Simulation summary

Compound & Symmetry & Functional & Result \\
\hline
Pd6AuSn & P4/mmm & r²SCAN & interband imaginary permittivity ε″ at 3 eV 11; interband imaginary permittivity ε″ at 5 eV 5.9 \\
Zn13Al3 & Amm2 & r²SCAN & Zn–Zn nearest-neighbor distance 2.60 Å; nearest-neighbour Zn–Al distance 2.63 Å \\
orthorhombic Rb$_{2}$SnO$_{2}$S & Cmcm & r²SCAN & ⟨q$_{Bader}$⟩(Rb) 0.84 e; ⟨q$_{Bader}$⟩(Sn) 2.21 e; ⟨q$_{Bader}$⟩(O) -1.33 e; ⟨q$_{Bader}$⟩(S) -1.23 e \\
tetragonal ZrCuGeAs & P4/nmm & r²SCAN & Zr-4d N(E$_{F}$) per eV per Zr atom 0.27; Cu-3d N(E$_{F}$) per eV per Cu atom 0.032; Ge-4s N(E$_{F}$) per eV per Ge atom 0.019; Ge-4p N(E$_{F}$) per eV per Ge atom 0.10; As-4s N(E$_{F}$) per eV per As atom 0.003; As-4p N(E$_{F}$) per eV per As atom 0.077 \\
orthorhombic LaIrAl$_{4}$ intermetallic & Pmma & r²SCAN & occupation n_3p per Al atom 2.1; occupied Al 3p band center relative to the Fermi level -3.80 eV \\
Sr2BiF8 & Immm & r²SCAN & strontium electric field gradient (V$_{zz}$) -8.24 ×10²¹ V/m²; Sr-site field-gradient asymmetry parameter 0.45; modulus of the strontium nuclear quadrupole coupling e²Qq/h 60.8 MHz; highest Sr NQR frequency 9.95 MHz; bismuth electric field gradient (V$_{zz}$) 27.2 ×10²¹ V/m²; Bi-site field-gradient asymmetry parameter 0.64 \\
vysotskite (palladium sulfide) & P4$_{2}$/m & r²SCAN & bulk modulus B 124 GPa \\
anti-Ruddlesden–Popper Ca$_{4}$Bi$_{2}$O & - & r2SCAN+rVV10 & bismuth electric field gradient (V$_{zz}$) -5.36 ×10²¹ V/m²; Bi-site field-gradient asymmetry parameter 0.00; modulus of the bismuth nuclear quadrupole coupling e²Qq/h 54.7 MHz; highest Bi NQR frequency 9.12 MHz; oxygen electric field gradient (V$_{zz}$) 2.98 ×10²¹ V/m²; O-site field-gradient asymmetry parameter 0.00 \\
MgPTe3 & C2/m & r2SCAN+rVV10 & magnesium electric field gradient (V$_{zz}$) -0.176 ×10²¹ V/m²; Mg-site field-gradient asymmetry parameter 0.09; modulus of the magnesium nuclear quadrupole coupling e²Qq/h 0.848 MHz; highest Mg NQR frequency 0.254 MHz; phosphorus electric field gradient (V$_{zz}$) 1.57 ×10²¹ V/m²; P-site field-gradient asymmetry parameter 0.00 \\
RuTl$_2$RbF$_8$ & P2/m & r²SCAN & ⟨q$_{Bader}$⟩(Rb) 0.92 e; ⟨q$_{Bader}$⟩(Tl) 0.89 e; ⟨q$_{Bader}$⟩(Ru) 2.50 e; ⟨q$_{Bader}$⟩(F) -0.65 e \\
Li2HgPuCl8 & P2/m & r2SCAN+U & Pu magnetic moment 3.86 Bohr magnetons \\
CsHSO4 & P21/c & r²SCAN & B/G 2.24; compressional wave velocity 2.97 km/s; transverse sound velocity 1.57 km/s; average elastic wave velocity v$_{m}$ 1.76 km/s; Debye temperature 206 K; lower limit of lattice thermal conductivity 0.53 W m-1 K-1 \\